{"formula": "hexagonal GaInY2O6", "sg": "P-6m2", "xc": "DFT (r2SCAN)", "electron band mass [m_e]": 0.40}
{"formula": "CsRbSn2Br6", "sg": "P4/mmm", "xc": "vdW-DF-cx", "electron band mass [m_e]": 0.14}
{"formula": "orthorhombic Pb3S2Se", "sg": "Cmcm", "xc": "DFT-PBEsol", "electron band mass [m_e]": 0.15}
{"formula": "InGaAl2O6", "sg": "Cm", "case": "+4.5% biaxial strain in the (010) plane", "xc": "DFT-PBE", "electron band mass [m_e]": 0.28}
{"formula": "monoclinic Y2GeSnO7", "sg": "Cm", "xc": "DFT-PBE", "electron band mass [m_e]": 0.46}
{"formula": "trigonal GeSiO4", "sg": "P321", "case": "at 9 GPa", "xc": "BLYP", "electron band mass [m_e]": 0.53}
{"formula": "ZrSi3C4", "sg": "P3m1", "xc": "DFT-PBE", "electron band mass [m_e]": 1.35}
{"formula": "monoclinic Al2YSc3N6", "sg": "C2/m", "xc": "DFT-PBE", "electron band mass [m_e]": 0.24}
{"formula": "rhombohedral GeTiO3", "sg": "R-3", "xc": "DFT-PBEsol", "electron band mass [m_e]": 1.41}
{"formula": "K3NaS2O8", "sg": "P-3m1", "case": "at 2.5 GPa", "xc": "DFT-PBE", "electron band mass [m_e]": 0.52}
{"formula": "tetragonal SnHf2SiO8", "sg": "I-4m2", "case": "-3% biaxial strain in the (110) plane", "xc": "LAK", "electron band mass [m_e]": 0.59}
{"formula": "tetragonal HfTiPb2O6", "sg": "P4/mmm", "xc": "LDA+U", "remark": "doubtful", "electron band mass [m_e]": 0.80}
{"formula": "cubic ZnMg3Se4", "sg": "P-43m", "case": "on the lattice of ZnCd3Se4", "xc": "DFT (r2SCAN)", "electron band mass [m_e]": 0.19}
{"formula": "tetragonal TiZrBa2O6", "sg": "P4/mmm", "case": "+3% biaxial strain in the (100) plane, other dimensions held", "xc": "DFT-PBE", "electron band mass [m_e]": 0.67}
{"formula": "cubic CaSO4 (anhydrous calcium sulfate)", "sg": "F-43m", "case": "at 3 GPa", "xc": "SCAN", "remark": "doubtful: the differences between the cells may be largely numerical noise or rounding", "electron band mass [m_e]": 0.72}
{"formula": "rhombohedral Zn4MgO5", "sg": "R3m", "case": "at 10 GPa", "xc": "DFT (r2SCAN)", "electron band mass [m_e]": 0.24}
{"formula": "monoclinic LiMnO2 (lithium manganese dioxide)", "sg": "P2/c", "case": "+3% shear strain between [001] and [010]", "xc": "DFT-PBE", "remark": "doubtful: the differences between the cells may be largely numerical noise or rounding", "electron band mass [m_e]": 1.65}
{"formula": "monoclinic AlIn4P2As3", "sg": "C2", "xc": "DFT-PBEsol", "electron band mass [m_e]": 0.03}
{"formula": "monoclinic Ga3InN4", "sg": "Pm", "case": "-2% uniaxial strain along [010]", "xc": "DFT-PBE", "electron band mass [m_e]": 0.11}
{"formula": "orthorhombic Ti2HfBa3O9", "sg": "Pmm2", "case": "+1.2% biaxial strain in the (100) plane", "xc": "DFT-PBE", "electron band mass [m_e]": 0.84}
{"formula": "Li4PCl", "sg": "R-3m", "case": "+2% biaxial strain in the (0001) plane, other dimensions held", "xc": "revPBE+D3(BJ)", "electron band mass [m_e]": 0.37}
{"formula": "orthorhombic ScAlO3 (scandium orthoaluminate)", "sg": "Imma", "xc": "DFT-PBEsol", "electron band mass [m_e]": 1.53}
{"formula": "2H-tungsten(IV) selenide", "sg": "P63/mmc", "xc": "rVV10", "electron band mass [m_e]": 0.52}
{"formula": "hexagonal Ge3Hf3N8", "sg": "P-6", "xc": "DFT (LDA)", "electron band mass [m_e]": 0.34}
{"formula": "wurtzite AlP", "sg": "P63mc", "case": "on the lattice of GaP", "xc": "PBE+D3(BJ)", "electron band mass [m_e]": 0.31}
{"formula": "InAl5As2Sb4", "sg": "P3m1", "xc": "LAK", "electron band mass [m_e]": 0.14}
{"formula": "trigonal Mo2Se3Te", "sg": "P-3m1", "xc": "r2SCAN+D3(BJ)", "remark": "doubtful: the gap is so narrow that the bands may be inverted", "electron band mass [m_e]": 0.69}
{"formula": "monoclinic MoWS2Te2", "sg": "Cm", "case": "+0.75% biaxial strain in the (100) plane", "xc": "DFT (r2SCAN)", "electron band mass [m_e]": 0.56}
{"formula": "anatase-type ZrO2", "sg": "I41/amd", "case": "-3% biaxial strain in the (110) plane", "xc": "DFT-PBE", "electron band mass [m_e]": 0.59}
{"formula": "rhombohedral ZrAl2PbO6", "sg": "R32", "xc": "DFT-PBEsol", "electron band mass [m_e]": 1.29}
{"formula": "33R-carborundum", "case": "-1.5% uniaxial strain along [11-20]", "xc": "GFN1-xTB (tight binding)", "electron band mass [m_e]": 0.57, "experiment": "unstrained SiC (phase not stated): electron mass 0.6 m_e"}
{"formula": "monoclinic Sn3S5Se", "sg": "Cm", "case": "+2.25% shear strain between [100] and [010]", "xc": "PBE+D3(BJ)", "electron band mass [m_e]": 0.37}